DFT results

DD-PBE0 on HSE06 geometries predicts that the F_O-N_O complex in monoclinic zirconium oxide (q = +1, S = 1/2, 3-fold and 3-fold coordinated O sites with mean Zr–O distances of 2.09 and 2.09 Å, approximate C1 symmetry) (remark: this charge is never the stable one) has an integrated spin density summed over all F sites of 0.00 electrons, an integrated spin density summed over all N sites of 0.85 electrons, an integrated spin density summed over all O sites of 0.16 electrons and an integrated spin density summed over all Zr sites of -0.01 electrons. DD-PBE0 on HSE06 geometries gives Mo on In's site next to interstitial F in bixbyite In2O3 [Ia-3] (charge +1, spin 1/2, on the In site with 6 O at a mean 2.19 Å, about C1 symmetry) an integrated spin density summed over all F sites of 0.02 electrons, an integrated spin density summed over all In sites of 0.03 electrons, an integrated spin density summed over all Mo sites of 0.83 electrons and an integrated spin density summed over all O sites of 0.12 electrons. HSE06 predicts that F on O's site next to S on O's site in monoclinic HfO2 [P21/c] (charge 0, spin 1/2, on the O site with 3 Hf at a mean 2.08 Å and the O site with 3 Hf at a mean 2.08 Å, about C1 symmetry) (remark: this charge is never the stable one) has an integrated spin density summed over all F sites of 0.05 electrons, an integrated spin density summed over all Hf sites of 0.66 electrons, an integrated spin density summed over all O sites of 0.28 electrons and an integrated spin density summed over all S sites of 0.02 electrons. PBEsol on HSE06 geometries predicts that the F_N-Fe_Ga complex in wurtzite gallium(III) nitride (charge state +2, total spin 5/2, point group approx. Cs) has an integrated spin density summed over all F sites of 0.08 electrons, an integrated spin density summed over all Fe sites of 3.83 electrons, an integrated spin density summed over all Ga sites of 0.16 electrons and an integrated spin density summed over all N sites of 0.92 electrons.